First-principles data

PbO2 in C2/m was studied in N12, where its average DOS within approximately ±0.2 eV of the Fermi level equals 0.202 states/eV per atom. Within DFT-r2SCAN, K2MnF2Cl4 in I4/mmm, tetragonal is found to have a formation energy per atom of -2.1 eV atom⁻¹. Within DFT-PBEsol, AuGeSiP3 in Cm, monoclinic is found to have a formation energy per atom of -0.1 eV atom⁻¹. Within DFT-PBEsol, Sc6Pd4AlIn in I4/mmm, tetragonal is found to have a lowest zone-centre optic mode frequency (negative when imaginary) of 50.52 cm⁻¹. Within rVV10, Ti3SSe3Te2 in P3m1 is found to have a formation energy per atom of -1.0 eV atom⁻¹. Within DFT-PBEsol, Ta8Al in I4/mmm is found to have a V/N of 17 Å³ per atom. AlGaSe5 in I-4, tetragonal (under an applied pressure of 1 GPa) was studied in DFT-HSE06, where its calculated direct band gap equals 2.488 eV. Ti2CSb in R-3m, rhombohedral was studied in DFT (LDA), where its formation energy per atom equals -0.7 eV atom⁻¹. Nb2CuRh in C2/m, monoclinic was studied in DFT-r2SCAN, where its average distance between Rh and its 12 nearest neighbours equals 2.776 Å and its average distance between Cu and its 12 nearest neighbours equals 2.778 Å. Within DFT-PBEsol, ZrW2Mo2C5 in P3m1 (on the lattice of TaW2Mo2C5) is found to have a calculated bandgap energy of 0.0 eV. SiCN2 in Pmn21, orthorhombic ((001) in-plane biaxial strain of +2%) was studied in MACE-MPA-0 (machine-learned potential), where its V/N equals 10 Å³ per atom. Mg6NiPtPd4 in I4/mmm, tetragonal (-0.8% uniaxial strain parallel to [001]) was studied in MACE-MPA-0 (machine-learned potential) (remark: doubtful: it relaxed to a cell whose proportions differ from the given one's by over 8%), where its energy relative to the unstrained structure equals 0.124 meV per atom and its longitudinal stress in uniaxial tension (+) or compression (−) equals -0.324 GPa. Within DD-r2SCANH, PSeBr in R3m, rhombohedral is found to have a calculated direct band gap of 1.362 eV. Within RS-DDH, GaAl3As2Sb2 in P-4m2 is found to have a calculated direct band gap of 1.436 eV. Ga2AlNP2 in I-4m2, tetragonal (-3% uniaxial strain parallel to [001]) was studied in revPBE0, where its calculated bandgap energy equals 2.5 eV. Cs2KLuCl6 in Fm-3m was studied in PET-OMat-S (machine-learned potential), where its formation energy per atom equals -2.3 eV atom⁻¹.